{"formula": "Sc7Te10", "sg": "P21/m", "xc": "r2SCAN+rVV10", "ΔE_f [eV/atom]": -1.40}
{"formula": "Li2NdCuOSeS", "sg": "Pmmn", "xc": "r2SCAN+rVV10", "ΔE_f [eV/atom]": -1.86}
{"formula": "W4ReSi10", "sg": "I4/m", "xc": "MS2", "ΔE_f [eV/atom]": -0.19}
{"formula": "KLaNi4Si4", "sg": "P4/mmm", "xc": "r2SCAN", "ΔE_f [eV/atom]": -0.45}
{"formula": "LiCu3I4", "sg": "Pnma", "xc": "HSE06+D3", "ΔE_f [eV/atom]": -0.51}
{"formula": "Mg3Mn2Ti5N10", "sg": "Cm", "xc": "r2SCAN", "ΔE_f [eV/atom]": -1.44}
{"formula": "TiP2O6F2", "sg": "P-3m1", "xc": "r2SCAN+D4", "ΔE_f [eV/atom]": -2.82}
{"formula": "CaMgMo6Se8", "sg": "P-1", "xc": "r2SCAN", "ΔE_f [eV/atom]": -0.88}
{"formula": "YFeAl2", "sg": "Cmcm", "xc": "r2SCAN", "ΔE_f [eV/atom]": -0.33}
{"formula": "La2MgTe3Se", "sg": "Pnma", "xc": "HSE06", "ΔE_f [eV/atom]": -1.67}
{"formula": "PaTcTe6SO16(SO4)3", "sg": "P1", "xc": "r2SCAN+rVV10", "ΔE_f [eV/atom]": -1.47}
{"formula": "Ca3PbSe4", "sg": "I4/mmm", "xc": "r2SCAN+rVV10", "ΔE_f [eV/atom]": -1.91}
{"formula": "KTa8C8", "sg": "I4/mmm", "xc": "revTPSS", "ΔE_f [eV/atom]": -0.55}
{"formula": "SrLa3Al2Ir2O12", "sg": "R-3", "xc": "r2SCAN", "ΔE_f [eV/atom]": -2.80}
{"formula": "NaSr2CrO4(SO4)(OH)", "sg": "P3121", "xc": "PBEsol", "ΔE_f [eV/atom]": -2.16}
{"formula": "GdCu8Cd3GaGe3Te4Se12", "sg": "Pm", "xc": "r2SCAN", "ΔE_f [eV/atom]": -0.47}
{"formula": "Sr3Sc2N4", "sg": "Pnna", "xc": "r2SCAN", "ΔE_f [eV/atom]": -1.24}
{"formula": "Tl4UO5", "sg": "I4/m", "xc": "r2SCAN", "ΔE_f [eV/atom]": -1.82}
{"formula": "Ti2Cu2GeSi", "sg": "I4mm", "xc": "r2SCAN", "ΔE_f [eV/atom]": -0.52}
{"formula": "Cs8PbSn7I8O48", "sg": "P312", "xc": "r2SCANh", "ΔE_f [eV/atom]": -1.09}
{"formula": "CrTiNb10Te16", "sg": "Pm", "xc": "r2SCAN", "ΔE_f [eV/atom]": -0.55}
{"formula": "Bi3SbTe6", "sg": "P21/m", "xc": "r2SCAN+rVV10", "ΔE_f [eV/atom]": -0.19}
{"formula": "Cs2In2SiSe6", "sg": "I4/mcm", "xc": "r2SCAN+rVV10", "ΔE_f [eV/atom]": -0.98}
{"formula": "Ba7Sr6Hg(O2)14", "sg": "P-1", "xc": "r2SCAN", "ΔE_f [eV/atom]": -1.93}
{"formula": "NdYb2Ag2", "sg": "P4/mbm", "xc": "r2SCAN", "ΔE_f [eV/atom]": -0.26}
{"formula": "TaGe2", "sg": "Fddd", "xc": "r2SCAN", "ΔE_f [eV/atom]": -0.15}
{"formula": "Mg5In4Ga4Se17", "sg": "I-4", "xc": "r2SCAN+rVV10", "ΔE_f [eV/atom]": -0.92}
{"formula": "Sr4Cu3Sb4S12", "sg": "P1", "xc": "r2SCAN+rVV10", "ΔE_f [eV/atom]": -1.04}
{"formula": "Au", "sg": "R-3c", "xc": "r2SCAN+rVV10", "ΔE_f [eV/atom]": 0.05}
{"formula": "Ti3Re2In2", "sg": "I4/mmm", "xc": "r2SCAN", "ΔE_f [eV/atom]": -0.29}
{"formula": "CdZnBe2Te4", "sg": "Pc", "xc": "r2SCAN+rVV10", "ΔE_f [eV/atom]": -0.47}
{"formula": "Ni3Sb2Se", "sg": "Cmcm", "xc": "r2SCAN+rVV10", "ΔE_f [eV/atom]": -0.24}